First-principles data

crystal  system  functional  remark  defect-induced initial-state O 1s CLS of a single atom at 4.0 Å from the centre of the defect [eV]  defect-induced initial-state O 1s CLS of a single atom at 4.3 Å from the centre of the defect [eV]  defect-induced initial-state Si 2p CLS of a single atom at 4.5 Å from the centre of the defect [eV]  defect-induced initial-state Si 2p CLS of a single atom at 4.8 Å from the centre of the defect [eV]  average initial-state O 1s BE shift due to the defect for 2 atoms 5.0 Å from its center [eV]  defect-induced initial-state Si 2p CLS of a single atom at 5.1 Å from the centre of the defect [eV]
SiO2-covered Si(001) (model #2)  regular Si-Si bond with added Cl (charge +1; 1.5 Å into the Si from the interface; nearest its centre are Si at 0.9 Å, Cl at 2.0 Å and Si at 2.0 Å) in a stack  PBEsol on HSE06 geometries  atoms' shifts narrowly missed their lab check; one small model of the interface; the named bond stays whole, and another breaks  0.42  0.47  0.32  0.29  0.30  0.22